Simulation summary

| compound | symmetry | case | theory | remark | result |
|---|---|---|---|---|---|
| NaMgRhH$_6$ | F-43m | - | PBEsol | - | lowest zone-centre optic mode frequency (negative when imaginary) 146.5 cm⁻¹; direction-averaged optical dielectric constant 4.725; n$_∞$ (orientational average) 2.174; extraordinary minus ordinary refractive index 0.000 |
| PdAuSb$_2$ | P-3m1 | - | SevenNet-l3i5 (machine-learned potential) | - | lowest zone-centre optic mode frequency (negative when imaginary) 30.49 cm⁻¹ |
| ReIr$_5$ | Cmmm | (001) in-plane biaxial strain of -1.5% | HSE06 | - | lowest zone-centre optic mode frequency (negative when imaginary) 102.1 cm⁻¹ |
| Cs$_2$Li$_2$TiTe$_4$ | C222 | - | MACE-MPA-0 (machine-learned potential) | - | lowest zone-centre optic mode frequency (negative when imaginary) 28.94 cm⁻¹ |
| Ni$_2$Si | P-62m | - | r2SCAN | - | lowest zone-centre optic mode frequency (negative when imaginary) 151.3 cm⁻¹ |
| BeCdSeTe | Pmm2 | (100) in-plane biaxial strain of +1.5% | HSE06 | - | lowest zone-centre optic mode frequency (negative when imaginary) 69.17 cm⁻¹ |
| Ag2CdSe4 | I41/a | at 2 GPa | PBEsol | doubtful: the cell's symmetry or starting geometry may have kept it from a lower structure | lowest zone-centre optic mode frequency (negative when imaginary) 41.01 cm⁻¹ |
| Ag2ZnVTe4 | I-4 | - | PBEsol | - | lowest zone-centre optic mode frequency (negative when imaginary) 31.31 cm⁻¹ |
| RhCuAl$_6$ | Fm-3m | - | PET-OMAD-S (machine-learned potential) | - | lowest zone-centre optic mode frequency (negative when imaginary) 93.39 cm⁻¹ |
| AgBi$_3$S$_6$ | P-1 | uniaxial strain ∥ [010]: +0.8% | PBEsol | - | lowest zone-centre optic mode frequency (negative when imaginary) 28.63 cm⁻¹ |
| Ca$_2$SnTe$_3$ | Immm | uniaxial strain ∥ [010]: +2% | PBEsol | - | lowest zone-centre optic mode frequency (negative when imaginary) 31.12 cm⁻¹ |
| Sr$_2$Au$_2$ZnSi$_5$ | Amm2 | uniaxial strain ∥ [100]: -1% | PBEsol | - | lowest zone-centre optic mode frequency (negative when imaginary) 67.94 cm⁻¹ |